1. an N vacancy near the interface of Si3N4 on Si(111), 1.2 Å into the amorphous Si3N4 from interface 2, at a site bonded to 3 Si: r²SCAN (remark: one site in one model; shallow levels aren't counted) stable charge with the Fermi level at the VBM of Si 1 e, stable charge with the Fermi level at the CBM of Si -1 e
2. amorphous multicomponent oxide with In, Ga and Zn cations in a mole ratio of 1:2:1, O atom (bonded to 2 In and 2 Zn; 3.96 Å from the defect) at an O vacancy (charge 0; the missing O was bonded to 1 In, 2 Ga and 1 Zn; nearest metals Ga at 1.6 Å, In at 1.7 Å, Ga at 2.5 Å, Zn at 2.6 Å and In at 3.8 Å): r²SCAN (remark: such values missed their lab check; a learned potential made the glass) quadrupole coupling C_Q of ¹⁷O -2.09 MHz, field-gradient asymmetry η 0.61